Calculated properties

Hg2Se2Te3Zn3 in R3m was studied in BEEF-vdW (remark: doubtful: it includes the strain energy of another functional's geometry), where its formation energy equals -0.3 eV per atom.